Mg-La-Ag compound Mg4LaAg in P4/mmm, #123, same cell size and shape as Mg4ScAg by PBEsol (remark: without LO-TO splitting) => maximum zone-center phonon frequency (no LO-TO splitting) 282 cm⁻¹
CuCd2GaTe4 (copper cadmium gallium telluride) in I-42m, #121 by HSE06 => V/N 31.4 Å^3/atom
NaInSe2 (sodium indium selenide) in P-3m1, #164 by PBEsol (remark: doubtful) => ε(0) 16.4
HfTi2Te6 (hafnium titanium telluride) in P-31m, #162, (0001) in-plane biaxial strain of -3% by r²SCAN+D3(BJ) => ε_zz (z normal to the (0001) plane) 2.800 %
LaNi2Sn in R-3m by optB88-vdW => E_form -0.50 eV atom⁻¹
Cs4Pt2S2TeSe in Cm, #8, at 6 GPa by PBEsol => V/N 26.7 Å^3/atom
TiIr2In in I4/mmm by r2SCAN => bulk resistivity at room temperature 11.8 μΩ cm
CuAgZnSiSTe3 in P1, +1.6% biaxial strain in the (001) plane by HSE06 => calculated E_g (direct) 1.076 eV, elastic strain energy 2.551 meV per atom, mean in-plane stress (negative in compression) 0.966 GPa
K3AgBr3I in Cm, #8 by PET-OMat-S (machine-learned potential) => lowest zone-center optical phonon frequency (negative if imaginary) 34.67 cm⁻¹
ZnPd5Al4 in P4/mmm by r2SCAN => ρ_calc 8.276 g cm⁻³, mean distance to the closest neighbouring atom 2.626 Å, unit-cell parameter a 3.043 Å, c lattice constant 15.29 Å, mean Zn-site bond distance (CN = 14) 2.827 Å
In2SeCl4 in I4/mmm, #139 by r2SCAN => directionally averaged hole effective mass (harmonic mean) 0.492 m₀
B2NP in R3m, #160, (0001) in-plane biaxial strain of +0.75% by r2SCAN => lowest zone-center optical phonon frequency (negative if imaginary) 201.2 cm⁻¹